DFT results

HSE06 on r²SCAN+rVV10 geometries gives In-doped wurtzite AlN with In on 16.7% of cation sites ((0001) film, equibiaxial strain -1%, one SQS realization (Al40In8N48), lowest unconstrained path found for polarization switching in 48 f.u.) a calculated energy gap (at the transition state) of 4.0 eV.